Computed values

## Cs4UNp3Se8 [R-3m]
r2SCAN+rVV10 results
volume: 33.9 Å³/atom

## CrPd₄ [I4/m, No. 87]
r2SCAN meta-GGA results
field gradient Vzz (Cr): 0.45 ×10²¹ V/m²
field gradient's asymmetry (Cr): 0.00
quadrupole coupling size (Cr): 1.61 MHz
highest NQR line (Cr): 0.807 MHz
field gradient Vzz (Pd): 2.78 ×10²¹ V/m²
field gradient's asymmetry (Pd): 0.82

## ThCr2Si2-type PrCo₂P₂
r2SCAN meta-GGA results
remark: metallic, and in good metals electrons carry most of the heat
bulk over shear modulus: 1.69
longitudinal sound speed: 5.38 km/s
transverse sound speed: 3.09 km/s
mean sound speed: 3.43 km/s
Debye temperature: 411 K
minimum lattice thermal conductivity: 1.0 W/(m K)

## Zn₃Cr₄(PO₄)₆ [P1̄, No. 2]
HSE06 hybrid DFT results
sizes of the largest moments within atomic spheres (Cr): 2.40 μB

## Ga₂Te₃ [Cm, No. 8]
HSE06 hybrid DFT results
computed band gap with spin-orbit coupling: 0.00 eV
observed: Ga2Te3 (sphalerite, F-43m): band gap = 1.35 eV (298 K)

## SrPb₂UO₈ [Cmmm, No. 65]
r2SCAN meta-GGA results
energy above hull: 112 meV/atom
cohesive energy: 5.06 eV/atom
density: 7.81 g/cm³
formation energy with spin-orbit coupling: -2.073 eV/atom

## LaPd₄CuIn₂ [R3̄m, No. 166]
r2SCAN meta-GGA results
mean Bader basin volume (La): 22.8 Å³
mean Bader basin volume (Pd): 20.4 Å³
mean Bader basin volume (Cu): 12.1 Å³
mean Bader basin volume (In): 17.6 Å³

## Rb2BaH4 [I-42d]
r2SCAN shifted to the HSE06 gap results
onset of direct absorption at 1 per μm: 3.95 eV
computed onset above band gap: 0.14 eV
onset of direct absorption at 10 per μm: 4.16 eV
direct absorption at 589 nm: 0.00 per μm
efficiency of an ideal solar cell 0.5 μm thick by direct absorption: 0.0 %